ordered Cs0.5Na1.5O (space group C2/m), (100)-oriented surface, 6.7 Å thick film by LDA (remark: doubtful: it includes the strain energy of another functional's geometry) => surface formation energy 0.36 J m-2
LuPdIn intermetallic (space group P31m), neutral vacancy on the Pd sublattice (V_Pd) (next to 6 In and 3 Lu), periodic cell with 27 atoms by r²SCAN => density of states within about 0.4 eV of the Fermi energy 0.532 states/eV per atom
hafnium dioxide (space group P42/nmc), (100)-oriented surface, 5.4 Å thick film by HSE06@PBE => electron affinity (EA) 1.75 eV [experiment: HfO2 (phase not stated): electron affinity 2.7 eV]
ordered Ta0.5Nb0.5C (space group Pmma) by RPBE => density of states within about 0.4 eV of the Fermi energy 0.409 states/eV per atom
hafnium niobium carbide (HfNbC2) (space group Pmmn), (010)-oriented surface, 9.1 Å thick film by LDA => density of states within about 0.2 eV of the Fermi energy 0.234 states/eV per atom
ordered HgS0.6Te0.4 (space group R3m), (11-20)-oriented surface, 8.8 Å thick film by GGA-PBE => electron affinity (EA) 4.38 eV
La3Sc (space group Imm2), (100) surface, 9.0 Å film by PET-OMAD-S (machine-learned potential) => surface formation energy 0.82 J m-2
NbHfCN (space group R3m), neutral vacancy on the N sublattice (V_N), supercell size: 28 atoms, reference: pure elements by GGA-PBEsol => ΔEf 2.37 eV
Pt2STe (space group R3m), sheet, 3 layers by LDA => energy of cleavage 0.66 J m-2
cubic niobium(IV) carbide by GGA-PBE (remark: doubtful: it includes the strain energy of another functional's geometry) => E_f -0.56 eV per atom [experiment: formation enthalpy -0.716 eV/atom (NaCl type, 298 K)]
cadmium zinc oxide (CdZn2O3) (space group P31m) by GGA-PBEsol => atomic volume 13.2 A^3/atom
NaBi intermetallic (space group P4/mmm), (110)-oriented surface, 4.8 Å thick film by GGA-PBEsol => density of states within about 0.2 eV of the Fermi energy 0.329 states/eV per atom
MoSiC2 (space group P3m1), N substituting for C (next to 4 Mo), 1 in 16 by PET-OMat-S (machine-learned potential) => substitutional energy -1.38 eV
ordered Na2Se2.5S0.5 (space group Cm) by vdW-DF-cx => atomic volume 23.9 A^3/atom
NaSbSeTe (space group R3m), (11-20)-oriented surface, 10.6 Å thick film by HSE06@PBE => theoretical minimum direct band gap 1.313 eV
Zr2GeSiO8 (space group I-4), neutral O interstitial, 24-atom cell, from the pure elements by MACE-MPA-0 (machine-learned potential) => ΔEf 2.22 eV
ordered Sn0.5Si0.5O2 (space group P21) by GGA-PBE (remark: doubtful) => hole effective mass (harmonic mean over directions) 5.488 m₀
ordered Si0.5Ge0.5 (space group P-3m1), (11-20)-oriented surface, H-terminated 5.9 Å slab by LDA => valence band maximum below the vacuum level 5.21 eV
MgZnSe2, (11-20) film, about 8 Å thick by HSE06@PBE => theoretical minimum direct band gap 3.383 eV
In3PAsSb (space group Imm2), (010)-oriented surface, 10.9 Å thick film by WC (remark: doubtful: it includes the strain energy of another functional's geometry) => surface formation energy 0.55 J m-2
yttrium lutetium nitride (YLuN2) (space group P4/mmm), (110)-oriented surface, 9.5 Å thick film by PET-OMat-S (machine-learned potential) => surface formation energy 1.08 J m-2
ordered Mg0.75Cd0.25S (space group Pm-3m), neutral Li at an interstitial site (Li_i), supercell size: 32 atoms, reference: pure elements by PET-OMat-S+D3(BJ) (machine-learned potential) => ΔEf 0.28 eV
wurtzite cadmium(II) selenide (space group P63mc), (10-10)-oriented surface, 3.8 Å thick film by WC (remark: doubtful: it includes the strain energy of another functional's geometry) => surface formation energy 0.26 J m-2
ordered Ta0.6Nb0.4C (space group C2/m), neutral vacancy on the C sublattice (V_C) (site 2 of 3), supercell size: 30 atoms, reference: pure elements by GGA-PBE (remark: doubtful: it includes the strain energy of another functional's geometry) => ΔEf 0.47 eV
ordered GaTe0.75Se0.25, two-dimensional (2D) nanosheet by GGA-PBEsol => E_f -0.34 eV per atom
Pb2Si3C5 (space group C2) by GGA-PBE => electron effective mass 0.31 m₀
Si2CGe (space group P3m1), neutral H at an interstitial site (H_i), periodic cell with 32 atoms by r²SCAN => density of states within about 0.4 eV of the Fermi energy 0.128 states/eV per atom
cobalt vanadium selenide (CoV2Se4) (space group C2/m), (010)-oriented surface, 8.3 Å thick film by r²SCAN => WF 4.94 eV
MgLa2Ni2 intermetallic (space group P4/mbm), Zn atom occupying a Ni lattice site (Zn_Ni), with 12.5% zinc by GGA-PBEsol => unit-cell parameter a 7.598 Å, lattice parameter c 3.835 Å, average nearest-neighbor distance at the doped site 2.560 Å, change in cell volume per atom 2.193 %
MoSi2-type PdTi2 (space group I4/mmm), (100)-oriented surface, 6.2 Å thick film by AM05 => density of states within about 0.2 eV of the Fermi energy 1.161 states/eV per atom
TiW (space group Cmmm), (010) surface, 11.3 Å film by WC => WF 4.71 eV
Na12Zn2SeS7 (space group P3m1) by r²SCAN => hole effective mass (harmonic mean over directions) 0.848 m₀, energy of mixing ΔE_mix (reference states: Na6ZnSe4 and Na6ZnS4, both in space group P63mc) 1.609 meV/atom